HSE06 predicts that the ordered Mg$_{0.4}$Cd$_{0.2}$Zn$_{0.4}$Se(100) surface (#44) (6.2 Å film) has a calculated band gap of 3.03 eV.